Computed values

Compound & System & Theory & Remark & Quadrupole coupling C_Q of ¹¹⁵In [MHz] & Field-gradient asymmetry η \\
\hline
a-InGaZnO4 obtained at a quenching rate of 3 K ps⁻¹ & In atom (bonded to 6 O; 3.15 Å from the defect) at interstitial H (charge -1; as H on metal; nearest metals In at 1.8 Å, Zn at 1.9 Å, Zn at 2.1 Å, Zn at 2.3 Å and In at 3.2 Å) & r²SCAN & such values missed their lab check, which had only other elements; a learned potential made the glass; usually not the lowest form at this charge; includes a lasting rearrangement of the glass & -167 & 0.81 \\